Calculated properties

the breaking of the silicon–silicon bond in SiH2(SiH3)-SiH3 (a molecular model of silicon) by the F⁻ anion with the NH4⁺ cation in water (3 further explicit waters, etchant at 1 mol/L, its parts already together, associative path) was studied in r2SCAN-D4/SMD//B3LYP-D4 (remark: this method missed its lab check), where its free energy of the pre-reaction complex with respect to the isolated reactants at 25 °C equals 29.9 kJ mol⁻¹, its Gibbs free energy of the first transition state (Si-F bond formation) relative to the separated reactants at 25 °C equals 67.9 kJ mol⁻¹, its Gibbs free energy at 25 °C of adduct intermediate Int1 referenced to the infinitely separated reactants equals 58.7 kJ mol⁻¹, its ΔG of the second intermediate vs. separated reactants (bond broken, new group bound to the center, 25 °C) equals 107.9 kJ mol⁻¹, its free energy of TS3 with respect to the isolated reactants at 25 °C for Si–O bond formation with 2 hydrogen transfers equals 105.6 kJ mol⁻¹ and its product-complex free energy at 25 °C, referenced to the free reactants equals -11.9 kJ mol⁻¹.
the aqueous cleavage of the Al-O bond of Al(OH)2(H2O)-OSi(OH)3 (a cluster model of a silicate of Al) by HO2⁻ (keeping its O-O bond) (3 further explicit waters, etchant at 1 mol/L, a path on which the metal first binds the new group) was studied in r2SCAN-D4/SMD//B3LYP-D4 (remark: this method missed its lab check; includes the metal's uptake of water; the metal may hold too few waters; forms with a further bridge, which can be much lower, were left out), where its free energy of the pre-reaction complex with respect to the isolated reactants at 25 °C equals -76.1 kJ mol⁻¹, its Gibbs free energy of the first transition state (Al-O bond formation and 2 H transfers) relative to the separated reactants at 25 °C equals -25.0 kJ mol⁻¹, its Gibbs free energy at 25 °C of intermediate Int1 (after the metal binds a new ligand other than water, before bond cleavage) referenced to the infinitely separated reactants equals -68.3 kJ mol⁻¹, its G_rel of the 2nd TS (2 H transfers, T = 25 °C, zero at isolated reactants) equals -20.1 kJ mol⁻¹, its relative free energy of the bond-intact second intermediate bearing a new non-aqua ligand on the metal (25 °C, sum of isolated reactants set to zero) equals -30.3 kJ mol⁻¹ and its ΔG(TS3, Al–O cleavage) vs. separated reactants at 25 °C equals -22.1 kJ mol⁻¹.
Within LC-ωPBE-D3(BJ)/SMD//B3LYP-D4, the cleavage of the Ga–N bond by NH3 in water for the Ga(OH)2(H2O)-NHGa(OH)2(H2O) cluster model of GaN (3 further explicit waters, etchant at 1 mol/L, a path on which the metal first binds the new group) (remark: this method missed its lab check; includes the metal's uptake of water; the metal may hold too few waters; forms with a further bridge, which can be much lower, were left out) is found to have a free energy of the pre-reaction complex with respect to the isolated reactants at 25 °C of -20.5 kJ mol⁻¹, a Gibbs free energy of the first transition state (Ga-N bond formation) relative to the separated reactants at 25 °C of 22.8 kJ mol⁻¹, an intermediate free energy referenced to the free reactants (bond not yet broken, entering group other than water bonded to the metal, 25 °C) of -16.4 kJ mol⁻¹, a ΔG of TS2 vs. separated reactants (Ga–N cleavage, 25 °C) of 43.9 kJ mol⁻¹ and a product-complex free energy at 25 °C, referenced to the free reactants of -30.7 kJ mol⁻¹.
Within r2SCAN-D4/SMD//B3LYP-D4, the aqueous Si(OH)2F-CH2SiH3 + F⁻ reaction (Si-C cleavage, SiC or SiCO cluster model) (3 further explicit waters, etchant at 1 mol/L, associative path) (remark: this method missed its lab check) is found to have a free energy of the pre-reaction complex with respect to the isolated reactants at 25 °C of 5.1 kJ mol⁻¹, a Gibbs free energy of the first transition state (Si-F bond formation) relative to the separated reactants at 25 °C of 28.7 kJ mol⁻¹, a free energy of the adduct intermediate relative to the isolated reactants at 25 °C of 14.8 kJ mol⁻¹, a Gibbs free energy of TS2 (Si–C bond cleavage with H transfer) relative to the separated reactants at 25 °C of 130.6 kJ mol⁻¹ and a product-complex free energy at 25 °C, referenced to the free reactants of -81.2 kJ mol⁻¹.
Si(CH3)3–OSiH3 + NH2O⁻(aq) (Si–O cleavage, low-k SiCOH cluster model) (3 further explicit waters, etchant at 1 mol/L, associative path) was studied in PBE0-D3(BJ)/SMD//B3LYP-D4 (remark: this method missed its lab check), where its free energy of the pre-reaction complex with respect to the isolated reactants at 25 °C equals 32.2 kJ mol⁻¹, its Gibbs free energy of the first transition state (Si-O bond formation) relative to the separated reactants at 25 °C equals 53.3 kJ mol⁻¹, its free energy of the adduct intermediate relative to the isolated reactants at 25 °C equals 49.7 kJ mol⁻¹, its ΔG of TS2 vs. separated reactants (Si–O cleavage, 25 °C) equals 65.1 kJ mol⁻¹ and its product-complex free energy at 25 °C, referenced to the free reactants equals 12.0 kJ mol⁻¹.
Within DLPNO-CCSD(T)/CBS//B3LYP-D4 plus ωB97M-V/SMD solvation, Ga(OH)2(H2O)–PH2 + H2O (aqueous Ga–P cleavage, GaP cluster model) (3 further explicit waters, in pure water, hydrolysis) (remark: this method missed its lab check; includes the metal's uptake of water; the metal may hold too few waters) is found to have a free energy of the pre-reaction complex with respect to the isolated reactants at 25 °C of -0.8 kJ mol⁻¹, a relative Gibbs free energy of transition state 1 (H transfer, 25 °C, separated reactants = 0) of 72.2 kJ mol⁻¹, a ΔG(separated reactants → intermediate) at 25 °C (bond intact, no new groups on the metal other than aqua ligands) of 16.2 kJ mol⁻¹ and a product-complex free energy at 25 °C, referenced to the free reactants of -3.9 kJ mol⁻¹.
Within r2SCAN-D4/SMD//B3LYP-D4, the aqueous cleavage of the Si-H bond of Si-H on the dimer of a nine-atom cage cut from Si(100) and capped with H (a cluster model of silicon) by OH⁻ (3 further explicit waters, etchant at 1 mol/L, associative path) (remark: this method missed its lab check) is found to have a free energy of the pre-reaction complex with respect to the isolated reactants at 25 °C of 28.8 kJ mol⁻¹, a Gibbs free energy of the first transition state (Si-O bond formation) relative to the separated reactants at 25 °C of 50.5 kJ mol⁻¹, a Gibbs free energy at 25 °C of adduct intermediate Int1 referenced to the infinitely separated reactants of 30.8 kJ mol⁻¹, a ΔG of TS2 vs. separated reactants (Si–H cleavage, 25 °C) of 66.1 kJ mol⁻¹, a ΔG of the second intermediate vs. separated reactants (bond broken, new group bound to the center, 25 °C) of 47.7 kJ mol⁻¹ and a product-complex free energy at 25 °C, referenced to the free reactants of -64.4 kJ mol⁻¹.
the aqueous cleavage of the Sb-O bond of Sb(OH)2-OSb(OH)2 (a cluster model of the native oxide of a III-V compound of Sb) by HF (3 further explicit waters, etchant at 1 mol/L, associative path) was studied in ωB97M-V/C-PCM//B3LYP-D4 (remark: this method missed its lab check), where its free energy of the pre-reaction complex with respect to the isolated reactants at 25 °C equals 20.8 kJ mol⁻¹, its Gibbs free energy at 25 °C of adduct intermediate Int1 referenced to the infinitely separated reactants equals 25.3 kJ mol⁻¹, its G_rel of the 2nd TS (2 H transfers, T = 25 °C, zero at isolated reactants) equals 30.6 kJ mol⁻¹, its ΔG(separated reactants → adduct Int2) at 25 °C equals -2.7 kJ mol⁻¹ and its product-complex free energy at 25 °C, referenced to the free reactants equals 6.7 kJ mol⁻¹.
Within ωB97M-V/C-PCM//B3LYP-D4, the aqueous Ge–Si oxidation reaction between Br2 and the Ge(SiH3)(OH)2–SiH3 molecular cluster model of SiGe (3 further explicit waters, etchant at 1 mol/L, one-step oxidation) (remark: this method missed its lab check) is found to have a free energy of the pre-reaction complex with respect to the isolated reactants at 25 °C of 22.3 kJ mol⁻¹, a transition-state free energy relative to infinitely separated reactants at 25 °C (Ge–Br and Si–Br bonds form as Ge–Si and Br–Br bonds break) of 87.9 kJ mol⁻¹ and a product-complex free energy at 25 °C, referenced to the free reactants of -289.1 kJ mol⁻¹.
Within ωB97M-V/C-PCM//B3LYP-D4, the wet-etch reaction in which aqueous HF2⁻ breaks the Ge-Ge bond of germanium modeled as a Ge(OH)3-GeH3 cluster (3 further explicit waters, etchant at 1 mol/L, associative path) (remark: this method missed its lab check) is found to have a free energy of the pre-reaction complex with respect to the isolated reactants at 25 °C of 10.3 kJ mol⁻¹, a Gibbs free energy of the first transition state (Ge-F bond formation) relative to the separated reactants at 25 °C of 39.8 kJ mol⁻¹, a Gibbs free energy at 25 °C of adduct intermediate Int1 referenced to the infinitely separated reactants of 17.7 kJ mol⁻¹, a G(TS2) − G(separated reactants) for the Ge–Ge bond-breaking step at 25 °C of 122.6 kJ mol⁻¹, a ΔG of the second intermediate vs. separated reactants (bond broken, new group bound to the center, 25 °C) of 125.8 kJ mol⁻¹ and a TS3 free energy referenced to the free reactants (H transfer, 25 °C) of 122.8 kJ mol⁻¹.
the aqueous cleavage of the Hf-O bond of Hf(OH)3-OZr(OH)3 (a cluster model of doped or mixed HfO2) by HF with H3O⁺ (3 further explicit waters, etchant at 1 mol/L, its parts already together, a path on which the metal first binds the new group) was studied in PBE0-D3(BJ)/SMD//B3LYP-D4 (remark: this method missed its lab check; includes the metal's uptake of water; the metal may hold too few waters; forms with a further bridge, which can be much lower, were left out), where its free energy of the pre-reaction complex with respect to the isolated reactants at 25 °C equals -98.6 kJ mol⁻¹, its Gibbs free energy of the first transition state (Hf-F bond formation) relative to the separated reactants at 25 °C equals -84.5 kJ mol⁻¹, its Gibbs free energy at 25 °C of intermediate Int1 (after the metal binds a new ligand other than water, before bond cleavage) referenced to the infinitely separated reactants equals -149.7 kJ mol⁻¹, its G_rel of the 2nd TS (2 H transfers, T = 25 °C, zero at isolated reactants) equals -103.2 kJ mol⁻¹, its relative free energy of the bond-intact second intermediate bearing a new non-aqua ligand on the metal (25 °C, sum of isolated reactants set to zero) equals -159.6 kJ mol⁻¹ and its ΔG(TS3, Hf–O cleavage) vs. separated reactants at 25 °C equals -96.0 kJ mol⁻¹.
the aqueous cleavage of the Si-C bond of Si(OH)F2-CH2SiH3 (a cluster model of SiC or SiCO) by HF (3 further explicit waters, etchant at 1 mol/L, associative path) was studied in ωB97M-V/SMD//B3LYP-D4 (remark: this method missed its lab check), where its free energy of the pre-reaction complex with respect to the isolated reactants at 25 °C equals 21.8 kJ mol⁻¹, its Gibbs free energy of the first transition state (Si-F bond formation and 2 H transfers) relative to the separated reactants at 25 °C equals 48.3 kJ mol⁻¹, its free energy of the adduct intermediate relative to the isolated reactants at 25 °C equals 22.9 kJ mol⁻¹, its Gibbs free energy of TS2 (Si–C bond cleavage with H transfer) relative to the separated reactants at 25 °C equals 146.4 kJ mol⁻¹ and its product-complex free energy at 25 °C, referenced to the free reactants equals -55.3 kJ mol⁻¹.
Within ωB97M-V/C-PCM//B3LYP-D4, Si-N bond breaking by aqueous NH4⁺/HF2⁻ etchant in the Si nitride model cluster Si(OH)3-N(SiH3)2 (3 further explicit waters, etchant at 1 mol/L, its parts already together, associative path) (remark: this method missed its lab check) is found to have a free energy of the pre-reaction complex with respect to the isolated reactants at 25 °C of 27.5 kJ mol⁻¹, a ΔG‡(TS1) vs. separated reactants (Si–F formation + H transfer, 25 °C) of 55.1 kJ mol⁻¹, a Gibbs free energy at 25 °C of adduct intermediate Int1 referenced to the infinitely separated reactants of 43.6 kJ mol⁻¹, a Gibbs energy ΔG of transition state 2 (transfer of hydrogen) relative to the infinitely separated reactants at 25 °C of 65.6 kJ mol⁻¹, a ΔG(separated reactants → adduct Int2) at 25 °C of 27.1 kJ mol⁻¹ and a ΔG(TS3, Si–N cleavage) vs. separated reactants at 25 °C of 26.9 kJ mol⁻¹.
the Si(NH2)2(OH)-NHSiH3 + 2 HF reaction in water (Si–N cleavage, silicon nitride cluster model) (3 further explicit waters, etchant at 1 mol/L, its parts already together, associative path) was studied in r2SCAN-D4/SMD//B3LYP-D4 (remark: this method missed its lab check), where its free energy of the pre-reaction complex with respect to the isolated reactants at 25 °C equals -18.9 kJ mol⁻¹, its Gibbs free energy of the first transition state (Si-F bond formation) relative to the separated reactants at 25 °C equals 2.0 kJ mol⁻¹, its Gibbs free energy at 25 °C of adduct intermediate Int1 referenced to the infinitely separated reactants equals -52.9 kJ mol⁻¹, its G_rel of the 2nd TS (3 H transfers, T = 25 °C, zero at isolated reactants) equals -49.3 kJ mol⁻¹, its ΔG(separated reactants → adduct Int2) at 25 °C equals -77.7 kJ mol⁻¹ and its Gibbs free energy of TS3 (Si-F bond formation) relative to the separated reactants at 25 °C equals -53.1 kJ mol⁻¹.
Within ωB97M-V/SMD//B3LYP-D4, aqueous germanium–germanium bond oxidation in the GeF3–GeH3 cluster model of Ge with peracetic acid as the oxidant (3 further explicit waters, etchant at 1 mol/L, multistep oxidation) (remark: this method missed its lab check) is found to have a free energy of the pre-reaction complex with respect to the isolated reactants at 25 °C of 26.1 kJ mol⁻¹, a first-step activation free energy measured from the separated reactants (Ge–O formation with Ge–Ge scission and H transfer, 25 °C) of 32.9 kJ mol⁻¹, a Gibbs energy of the first intermediate relative to the separated reactants (with the bond broken and nothing in its place, 25 °C) of 10.0 kJ/mol, a G_IM2 − ΣG(isolated reactants) at 25 °C (bond-cleaved intermediate with the vacated site unoccupied) of 11.7 kJ mol⁻¹, a Gibbs energy of the third intermediate relative to the separated reactants (with the bond broken and nothing in its place, 25 °C) of 4.5 kJ/mol and a Gibbs energy of the fourth transition state relative to the separated reactants (Ge-O forms, Ge-O breaks, O-O breaks and H transfer, 25 °C) of 78.0 kJ/mol.
Within ωB97M-V/C-PCM//B3LYP-D4, the wet-etch reaction in which aqueous OH⁻ breaks the Ge-Ge bond of germanium modeled as a Ge(GeH3)2(OH)-GeH3 cluster (3 further explicit waters, etchant at 1 mol/L, associative path) (remark: this method missed its lab check) is found to have a free energy of the pre-reaction complex with respect to the isolated reactants at 25 °C of 11.5 kJ mol⁻¹, a ΔG‡(TS1) vs. separated reactants (Ge–O formation + H transfer, 25 °C) of 28.2 kJ mol⁻¹, a Gibbs free energy at 25 °C of adduct intermediate Int1 referenced to the infinitely separated reactants of 27.8 kJ mol⁻¹, a G(TS2) − G(separated reactants) for the Ge–Ge bond-breaking step at 25 °C of 51.3 kJ mol⁻¹, a ΔG of the second intermediate vs. separated reactants (bond broken, new group bound to the center, 25 °C) of 41.8 kJ mol⁻¹ and a TS3 free energy referenced to the free reactants (H transfer, 25 °C) of 75.9 kJ mol⁻¹.
Within r2SCAN-D4/SMD//B3LYP-D4, aqueous-phase Ge–H bond cleavage by H2O in a GeH(GeH3)2–H cluster representing germanium (4 further explicit waters, in pure water, direct path with no adduct) (remark: this method missed its lab check) is found to have a free energy of the pre-reaction complex with respect to the isolated reactants at 25 °C of 21.2 kJ mol⁻¹, a ΔG‡ vs. separated reactants (Ge–O formation, Ge–H cleavage, 5 H transfers, 25 °C) of 166.6 kJ mol⁻¹ and a product-complex free energy at 25 °C, referenced to the free reactants of 19.3 kJ mol⁻¹.
the aqueous cleavage of the Si-O bond of Si(OH)2F-OSiH3 (a cluster model of SiO2) by OH⁻ with N(CH3)4⁺ (3 further explicit waters, etchant at 1 mol/L, its parts already together, associative path) was studied in ωB97M-V/C-PCM//B3LYP-D4 (remark: this method missed its lab check), where its free energy of the pre-reaction complex with respect to the isolated reactants at 25 °C equals -34.7 kJ mol⁻¹, its Gibbs free energy of the first transition state (Si-O bond formation and 2 H transfers) relative to the separated reactants at 25 °C equals 6.6 kJ mol⁻¹, its free energy of the adduct intermediate relative to the isolated reactants at 25 °C equals -39.4 kJ mol⁻¹, its ΔG of TS2 vs. separated reactants (Si–O cleavage, 25 °C) equals -4.2 kJ mol⁻¹ and its product-complex free energy at 25 °C, referenced to the free reactants equals -41.1 kJ mol⁻¹.
Within r2SCAN-D4/SMD//B3LYP-D4, the splitting of the silicon model compound SiH(SiH3)(OH)-SiH3 at the Si-Si bond by the OH⁻ anion in water (3 further explicit waters, etchant at 1 mol/L, associative path) (remark: this method missed its lab check) is found to have a free energy of the pre-reaction complex with respect to the isolated reactants at 25 °C of -19.3 kJ mol⁻¹, a Gibbs free energy of the first transition state (Si-O bond formation) relative to the separated reactants at 25 °C of 34.4 kJ mol⁻¹, a Gibbs free energy at 25 °C of adduct intermediate Int1 referenced to the infinitely separated reactants of 17.8 kJ mol⁻¹, a G(TS2) − G(separated reactants) for the Si–Si bond-breaking step at 25 °C of 24.5 kJ mol⁻¹, a ΔG of the second intermediate vs. separated reactants (bond broken, new group bound to the center, 25 °C) of -4.9 kJ mol⁻¹ and a TS3 free energy referenced to the free reactants (H transfer, 25 °C) of -9.8 kJ mol⁻¹.
the aqueous cleavage of the Si-N bond of Si(NH2)2F-NHSiH3 (a cluster model of silicon nitride) by acid hydrolysis with H3O⁺ (2 further explicit waters, etchant at 1 mol/L, associative path) was studied in ωB97M-V/SMD//B3LYP-D4 (remark: this method missed its lab check), where its free energy of the pre-reaction complex with respect to the isolated reactants at 25 °C equals -15.4 kJ mol⁻¹, its Gibbs free energy of the first transition state (Si-O bond formation) relative to the separated reactants at 25 °C equals -6.8 kJ mol⁻¹, its Gibbs free energy at 25 °C of adduct intermediate Int1 referenced to the infinitely separated reactants equals -22.4 kJ mol⁻¹, its G_rel of the 2nd TS (3 H transfers, T = 25 °C, zero at isolated reactants) equals -11.4 kJ mol⁻¹, its ΔG(separated reactants → adduct Int2) at 25 °C equals -81.3 kJ mol⁻¹ and its Gibbs free energy of TS3 (Si-O bond formation) relative to the separated reactants at 25 °C equals -58.9 kJ mol⁻¹.
H2SO4-assisted hydrolysis of the Si–O bond in the SiO2 cluster model SiF3-OSiH3 in aqueous solution (3 further explicit waters, etchant at 1 mol/L, its parts already together, associative path) was studied in ωB97M-V/C-PCM//B3LYP-D4 (remark: this method missed its lab check), where its free energy of the pre-reaction complex with respect to the isolated reactants at 25 °C equals 28.6 kJ mol⁻¹, its Gibbs free energy of the first transition state (Si-O bond formation) relative to the separated reactants at 25 °C equals 53.7 kJ mol⁻¹, its Gibbs free energy at 25 °C of adduct intermediate Int1 referenced to the infinitely separated reactants equals 38.6 kJ mol⁻¹, its ΔG(separated reactants → adduct Int2) at 25 °C equals 50.9 kJ mol⁻¹, its TS3 free energy referenced to the free reactants (H transfer, 25 °C) equals 54.8 kJ mol⁻¹ and its relative free energy ΔG of the adduct INT3 at 25 °C with the separated reactants as reference equals 39.5 kJ mol⁻¹.
the cleavage of the Si–H bond in Si(SiH3)(OH)2-H (Si cluster model) by aqueous HF2⁻ (3 further explicit waters, etchant at 1 mol/L, associative path) was studied in PBE0-D3(BJ)/SMD//B3LYP-D4 (remark: this method missed its lab check), where its free energy of the pre-reaction complex with respect to the isolated reactants at 25 °C equals 4.2 kJ mol⁻¹, its Gibbs free energy of the first transition state (Si-F bond formation) relative to the separated reactants at 25 °C equals 50.0 kJ mol⁻¹, its free energy of the adduct intermediate relative to the isolated reactants at 25 °C equals 29.3 kJ mol⁻¹, its ΔG‡ of TS2 (Si–H scission with H transfer, 25 °C) measured from the separated reactants equals 42.9 kJ mol⁻¹ and its product-complex free energy at 25 °C, referenced to the free reactants equals -79.1 kJ mol⁻¹.
the F⁻-assisted aqueous reaction Si(NH2)3-NH2 + H2O (Si–N cleavage, silicon nitride cluster model) (3 further explicit waters, etchant at 1 mol/L, associative path) was studied in LC-ωPBE-D3(BJ)/SMD//B3LYP-D4 (remark: this method missed its lab check), where its free energy of the pre-reaction complex with respect to the isolated reactants at 25 °C equals 22.0 kJ mol⁻¹, its Gibbs free energy of the first transition state (Si-O bond formation) relative to the separated reactants at 25 °C equals 92.1 kJ mol⁻¹, its free energy of the adduct intermediate relative to the isolated reactants at 25 °C equals 9.6 kJ mol⁻¹, its ΔG of TS2 vs. separated reactants (Si–N cleavage, 25 °C) equals 27.8 kJ mol⁻¹ and its product-complex free energy at 25 °C, referenced to the free reactants equals -24.3 kJ mol⁻¹.
Within ωB97M-V/SMD//B3LYP-D4, the aqueous cleavage of the Si-N bond of Si(NH2)3-NHSiH3 (a cluster model of silicon nitride) by water (helped by NH4⁺) (3 further explicit waters, etchant at 1 mol/L, associative path) (remark: this method missed its lab check) is found to have a free energy of the pre-reaction complex with respect to the isolated reactants at 25 °C of 15.7 kJ mol⁻¹, a ΔG‡(TS1) vs. separated reactants (Si–O formation + H transfer, 25 °C) of 41.9 kJ mol⁻¹, a Gibbs free energy at 25 °C of adduct intermediate Int1 referenced to the infinitely separated reactants of -4.8 kJ mol⁻¹, a Gibbs energy ΔG of transition state 2 (transfer of hydrogen) relative to the infinitely separated reactants at 25 °C of 7.1 kJ mol⁻¹, a ΔG(separated reactants → adduct Int2) at 25 °C of -23.9 kJ mol⁻¹ and a relative free energy ΔG of the adduct INT3 at 25 °C with the separated reactants as reference of -15.2 kJ mol⁻¹.
Within LC-ωPBE-D3(BJ)/SMD//B3LYP-D4, AlF2(H2O)–OAl(OH)2(H2O) + H2O (aqueous Al–O cleavage, Al2O3 cluster model) (3 further explicit waters, in pure water, hydrolysis) (remark: this method missed its lab check; includes the metal's uptake of water; the metal may hold too few waters; forms with a further bridge, which can be much lower, were left out) is found to have a free energy of the pre-reaction complex with respect to the isolated reactants at 25 °C of -38.2 kJ mol⁻¹, a transition-state Gibbs energy with respect to the separated reactants (Al–O scission, 25 °C) of 13.0 kJ mol⁻¹ and a product-complex free energy at 25 °C, referenced to the free reactants of -11.3 kJ mol⁻¹.
Within PBE0-D3(BJ)/SMD//B3LYP-D4, the acidic hydrolysis of Si(OSiH3)2(OH)-NHSiH3 (a SiON cluster model) at the Si-N bond by H3O⁺ in aqueous solution (3 further explicit waters, etchant at 1 mol/L, associative path) (remark: this method missed its lab check) is found to have a free energy of the pre-reaction complex with respect to the isolated reactants at 25 °C of 25.9 kJ mol⁻¹, a Gibbs free energy of the first transition state (Si-O bond formation) relative to the separated reactants at 25 °C of 53.6 kJ mol⁻¹, a free energy of the adduct intermediate relative to the isolated reactants at 25 °C of 32.8 kJ mol⁻¹, a ΔG‡ of the second TS (Si–N scission with H transfer, 25 °C) measured from the separated reactants of 46.2 kJ mol⁻¹ and a product-complex free energy at 25 °C, referenced to the free reactants of -28.5 kJ mol⁻¹.
Within PBE0-D3(BJ)/SMD//B3LYP-D4, H3PO4-induced gallium–oxygen bond cleavage in [Ga(OH)3–OSi(OH)3]⁻ (a molecular model of gallium silicate) in aqueous medium (3 further explicit waters, etchant at 1 mol/L, a path on which the metal first binds the new group) (remark: this method missed its lab check; includes the metal's uptake of water; the metal may hold too few waters; forms with a further bridge, which can be much lower, were left out) is found to have a free energy of the pre-reaction complex with respect to the isolated reactants at 25 °C of -30.8 kJ mol⁻¹, a Gibbs free energy of the first transition state (Ga-O bond formation) relative to the separated reactants at 25 °C of -3.4 kJ mol⁻¹, a Gibbs free energy at 25 °C of intermediate Int1 (after the metal binds a new ligand other than water, before bond cleavage) referenced to the infinitely separated reactants of -47.3 kJ mol⁻¹, a Gibbs energy ΔG of transition state 2 (transfer of hydrogen) relative to the infinitely separated reactants at 25 °C of -14.0 kJ mol⁻¹, a relative free energy of the bond-intact second intermediate bearing a new non-aqua ligand on the metal (25 °C, sum of isolated reactants set to zero) of -16.2 kJ mol⁻¹ and a product-complex free energy at 25 °C, referenced to the free reactants of -36.6 kJ mol⁻¹.
the aqueous cleavage of the In-As bond of InCl2(H2O)-AsH2 (a cluster model of InAs) by HBr (3 further explicit waters, etchant at 1 mol/L, its parts already together, a path on which the metal first binds the new group) was studied in LC-ωPBE-D3(BJ)/SMD//B3LYP-D4 (remark: this method missed its lab check; includes the metal's uptake of water; the metal may hold too few waters), where its free energy of the pre-reaction complex with respect to the isolated reactants at 25 °C equals 15.7 kJ mol⁻¹, its Gibbs free energy of the first transition state (In-Br bond formation) relative to the separated reactants at 25 °C equals 28.3 kJ mol⁻¹, its Gibbs free energy at 25 °C of intermediate Int1 (after the metal binds a new ligand other than water, before bond cleavage) referenced to the infinitely separated reactants equals -17.4 kJ mol⁻¹, its Gibbs energy ΔG of transition state 2 (transfer of hydrogen) relative to the infinitely separated reactants at 25 °C equals 19.4 kJ mol⁻¹, its relative free energy of the bond-intact second intermediate bearing a new non-aqua ligand on the metal (25 °C, sum of isolated reactants set to zero) equals -21.3 kJ mol⁻¹ and its ΔG(TS3, In–As cleavage) vs. separated reactants at 25 °C equals -7.3 kJ mol⁻¹.
Within LC-ωPBE-D3(BJ)/SMD//B3LYP-D4, the aqueous cleavage of the Si-Ge bond of Si(GeH3)2(OH)-GeH3 (a cluster model of SiGe) by HF (3 further explicit waters, etchant at 1 mol/L, associative path) (remark: this method missed its lab check) is found to have a free energy of the pre-reaction complex with respect to the isolated reactants at 25 °C of 19.2 kJ mol⁻¹, a Gibbs free energy at 25 °C of adduct intermediate Int1 referenced to the infinitely separated reactants of 64.9 kJ mol⁻¹, a ΔG of TS2 vs. separated reactants (Si–Ge cleavage, 25 °C) of 92.7 kJ mol⁻¹, a ΔG of the second intermediate vs. separated reactants (bond broken, new group bound to the center, 25 °C) of 85.2 kJ mol⁻¹ and a product-complex free energy at 25 °C, referenced to the free reactants of -64.3 kJ mol⁻¹.
Within ωB97M-V/C-PCM//B3LYP-D4, the aqueous cleavage of the Ge-Si bond of GeH2(SiH3)-SiH3 (a cluster model of SiGe) by HCl (3 further explicit waters, etchant at 1 mol/L, its parts already together, direct path with no adduct) (remark: this method missed its lab check) is found to have a free energy of the pre-reaction complex with respect to the isolated reactants at 25 °C of 37.6 kJ mol⁻¹, a Gibbs free energy of the transition state (Ge–Cl formation, Ge–Si cleavage and H transfer) relative to the separated reactants at 25 °C of 162.2 kJ mol⁻¹ and a product-complex free energy at 25 °C, referenced to the free reactants of 1.6 kJ mol⁻¹.
Within PBE0-D3(BJ)/SMD//B3LYP-D4, the breaking of the Si-Sn bond in a cluster model of SiGeSn, Si(OH)3-SnH3, on reaction with HF2⁻ in the aqueous phase (3 further explicit waters, etchant at 1 mol/L, associative path) (remark: this method missed its lab check) is found to have a free energy of the pre-reaction complex with respect to the isolated reactants at 25 °C of 7.7 kJ mol⁻¹, a Gibbs free energy of the first transition state (Si-F bond formation) relative to the separated reactants at 25 °C of 46.1 kJ mol⁻¹, a Gibbs free energy at 25 °C of adduct intermediate Int1 referenced to the infinitely separated reactants of 27.2 kJ mol⁻¹, a ΔG of the second intermediate vs. separated reactants (bond broken, new group bound to the center, 25 °C) of -29.4 kJ mol⁻¹, a TS3 free energy referenced to the free reactants (H transfer, 25 °C) of -13.3 kJ mol⁻¹ and a product-complex free energy at 25 °C, referenced to the free reactants of -81.2 kJ mol⁻¹.
the aqueous cleavage of the Ge-O bond of GeH2(GeH3)-OH (a cluster model of germanium) by F⁻ (3 further explicit waters, etchant at 1 mol/L, associative path) was studied in ωB97M-V/C-PCM//B3LYP-D4 (remark: this method missed its lab check), where its free energy of the pre-reaction complex with respect to the isolated reactants at 25 °C equals 27.1 kJ mol⁻¹, its free energy of the adduct intermediate relative to the isolated reactants at 25 °C equals 35.5 kJ mol⁻¹ and its product-complex free energy at 25 °C, referenced to the free reactants equals 35.5 kJ mol⁻¹.